DFT results

MgB (space group R-3m) / DFT (r2SCAN) / crystal density 2.31 g/cm³ / formation energy ΔE_cp relative to the most competing phases 11 meV/atom / cohesive energy E_c 4.08 eV per atom / electronic density of states at the Fermi level N(E_F) 0.22 per eV per atom
TaV2C (space group Cmcm) / r2SCAN, for its lowest face / surface energy 2.81 J/m^2 / workfunction ϕ 4.35 eV
MnCo4Ga5 (space group P4/mmm), (001) surface / DFT (r2SCAN) / meta-GGA (r2SCAN) adsorption energy for *F -1.495 eV
Zr4ZnGa10Al (space group P4mm) / DFT-PBEsol / E_form -0.53 eV per atom
Ca4CrN4 (space group Pnma), (011) slab, non-spin-polarized / DFT (r2SCAN) / surface energy σ 0.91 J/m^2
A15 V3Pd (space group Pm-3n) / DFT (r2SCAN) / magnetic moment per atom 0.00 μB/atom
SrSm2FeS5 (space group I4/mcm), (001) slab / DFT (r2SCAN) / surface energy σ 0.68 J/m^2
RbIn3O5 (space group Pnma) / DFT (r2SCAN) / self-trapped hole (STH) level above E_v 1.88 eV / E_ST(h⁺) 0.71 eV / depth of the self-trapped hole level on O 1.88 eV